Compound, Space group, System, Functional, V/N [A^3/atom]
tetragonal AlGe₂Sb, I-42d, +1.6% biaxial strain in the (001) plane, r2SCAN meta-GGA, 26.9
monoclinic intermetallic Ti₂ZnSn, C2/m, -, HSE06 hybrid DFT, 17.1